Hf₂Si₂O₅N₂ (amorphous), one H2O molecule, at the bottleneck of one simulation cell, centered 1.69 Å from the nearest atom of the unperturbed glass, shortest guest–host contact H···O 1.40 Å by PBE0-D3(BJ) on r²SCAN+rVV10 geometries (remark: not checked against measurements; a learned potential made the glass; bonds of the glass change; for the intact gas, which may also react with the glass; the gas reacts beyond the saddle; a lower path may be missing) → percolation barrier for permeation through the glass, measured from the free gas 2.88 eV, diffusion barrier (highest point on the lowest-barrier path through the glass, relative to the lowest-energy site) 4.55 eV
ZrSiO₄ (amorphous), one H2O molecule, at one cell's bottleneck, in a ring of 4 Zr, 3 Si and 7 O atoms, centred 2.29 Å from the nearest atom of the undisturbed glass, closest contact H to O 1.90 Å by r²SCAN+rVV10 (remark: not checked against measurements; a learned potential made the glass; for the intact gas, which may also react with the glass) → percolation barrier for permeation through the glass, measured from the free gas -0.23 eV, diffusion barrier (highest point on the lowest-barrier path through the glass, relative to the lowest-energy site) 1.06 eV, permeation-barrier zero-point correction ΔE_ZPE 0.11 eV
Sc₂O₃ (amorphous), one H2 molecule, at one cell's bottleneck, in a ring of 3 Sc and 3 O atoms, centred 1.8 Å from the nearest atom of the undisturbed glass, closest contact H to Sc 1.94 Å by PBE0-D3(BJ) on r²SCAN+rVV10 geometries (remark: not checked against measurements; a learned potential made the glass; for the intact gas, which may also react with the glass) → percolation barrier for permeation through the glass, measured from the free gas 1.83 eV, diffusion barrier (highest point on the lowest-barrier path through the glass, relative to the lowest-energy site) 1.79 eV
Y₂O₃ (amorphous), one H2 molecule, at one cell's bottleneck, in a ring of 4 Y and 4 O atoms, centred 1 Å from the nearest atom of the undisturbed glass, closest contact H to O 1.61 Å by r²SCAN on r²SCAN+rVV10 geometries (remark: not checked against measurements; a learned potential made the glass; bonds of the glass change; for the intact gas, which may also react with the glass) → percolation barrier for permeation through the glass, measured from the free gas 1.63 eV, diffusion barrier (highest point on the lowest-barrier path through the glass, relative to the lowest-energy site) 1.26 eV
GeSe₂ (amorphous), one CH4 molecule, at the bottleneck of one simulation cell, centered 2.5 Å from the nearest atom of the unperturbed glass, shortest guest–host contact H···Se 2.51 Å by r²SCAN+rVV10 (remark: not checked against measurements; a learned potential made the glass) → percolation barrier for permeation through the glass, measured from the free gas 0.88 eV, diffusion barrier (highest point on the lowest-barrier path through the glass, relative to the lowest-energy site) 1.17 eV, permeation-barrier zero-point correction ΔE_ZPE 0.08 eV
Nb₂O₅ (amorphous), one H2O molecule, at the bottleneck of one simulation cell, centered 1.68 Å from the nearest atom of the unperturbed glass, shortest guest–host contact H···O 1.69 Å by PBE0-D3(BJ) on r²SCAN+rVV10 geometries (remark: not checked against measurements; a learned potential made the glass; bonds of the glass change; for the intact gas, which may also react with the glass; what the saddle joins is unconfirmed; the barrier is only a lower bound for its path; one of the path's saddles is unconfirmed, so the barrier may be too low; a lower path may be missing) → percolation barrier for permeation through the glass, measured from the free gas 0.79 eV
MgSiO₃ (amorphous), one Kr atom, at one cell's bottleneck, in a ring of 3 Mg, 2 Si and 5 O atoms, centred 1.49 Å from the nearest atom of the undisturbed glass, closest contact Kr to O 2.55 Å by r²SCAN+rVV10 (remark: not checked against measurements; a learned potential made the glass; bonds of the glass change; one of the path's saddles is unconfirmed, so the barrier may be too low; a lower path may be missing) → percolation barrier for permeation through the glass, measured from the free gas 4.40 eV, diffusion barrier (highest point on the lowest-barrier path through the glass, relative to the lowest-energy site) 3.77 eV, permeation-barrier zero-point correction ΔE_ZPE 0.03 eV
TiSi₂O₆ (amorphous), one Cl2 molecule, at one cell's bottleneck, in a ring of 4 Ti, 5 Si and 9 O atoms, centred 2.2 Å from the nearest atom of the undisturbed glass, closest contact Cl to O 2.61 Å by r²SCAN+rVV10 (remark: not checked against measurements; a learned potential made the glass; bonds of the glass change; for the intact gas, which may also react with the glass; counted from a lower form of the glass; a lower path may be missing) → percolation barrier for permeation through the glass, measured from the free gas 2.12 eV, diffusion barrier (highest point on the lowest-barrier path through the glass, relative to the lowest-energy site) 2.15 eV, permeation-barrier zero-point correction ΔE_ZPE 0.05 eV